Computed values

| crystal | space group | system | method | remark | formation energy per atom [eV/atom] | observed |
|---|---|---|---|---|---|---|
| Pb4C3Ge | P-43m | - | PBE | - | 1.27 | - |
| AuCrS2 | P-3m1 | - | PBE | - | -0.21 | - |
| Zn4S3Se | P3m1 | - | PET-MAD-S 1.6 (machine-learned potential) | - | -0.98 | - |
| CdHgZn3Te5 | Cm | Cm order with 67% unlike pairs | PBE | - | -0.52 | - |
| Zr2CN | P3m1 | - | PBEsol | doubtful: it includes the strain energy of another functional's geometry | -1.48 | - |
| In3PAs2 | I-4m2 | - | SevenNet-l3i5 (machine-learned potential) | - | -0.23 | - |
| MgCr2P4O14 | P-1 | - | PBE+U | - | -2.67 | - |
| Sn2GeSiO8 | Cmm2 | - | MACE-MPA-0 (machine-learned potential) | - | -1.98 | - |
| TiTaO4 | I41md | - | LAK | doubtful: it includes the strain energy of another functional's geometry | -3.25 | - |
| Na2Zr2MnF14 | C2/m | - | PBE+U | - | -3.40 | - |
| ordered SnS0.8Se0.2 | I4/mmm | - | PET-OMat-S (machine-learned potential) | - | -0.42 | - |
| In3Sn | C2/m | - | PBE | doubtful: it includes the strain energy of another functional's geometry | 0.03 | - |
| Pt3CoGeSi3 | Pm | - | MACE-MPA-0 (machine-learned potential) | - | -0.60 | - |
| Ti7SiC8 | P3m1 | - | rSCAN | doubtful: it includes the strain energy of another functional's geometry | 0.25 | - |
| LiBSe2 | R3m | - | PBE | - | -0.30 | - |
| VGeSi | I4mm | - | PET-OMat-S (machine-learned potential) | - | -0.22 | - |
| YInN2 | R-3m | - | SevenNet-l3i5 (machine-learned potential) | - | -0.77 | - |
| Ga2Al2Sb3As | Cm | - | LDA | doubtful: it includes the strain energy of another functional's geometry | -0.17 | - |
| Ni9Sn2Sb | I4/mmm | - | SevenNet-l3i5 (machine-learned potential) | - | -0.19 | - |
| Hf2SeSCl4 | P4/mmm | - | PBE | - | -1.43 | - |
| LiAuRe2O8 | I-4 | - | PBE | doubtful: it includes the strain energy of another functional's geometry | -1.44 | - |
| cubic SrHfO3 | Pm-3m | - | LDA | - | -3.68 | SrHfO3 (monoclinic): formation enthalpy = -1827 kJ/mol, or -3.787 eV/atom |
| Ge3STe2 | I4/mmm | - | PET-OMAD-S (machine-learned potential) | - | -0.10 | - |
| W2S3Te | P3m1 | - | r²SCAN | doubtful: it includes the strain energy of another functional's geometry | -0.62 | - |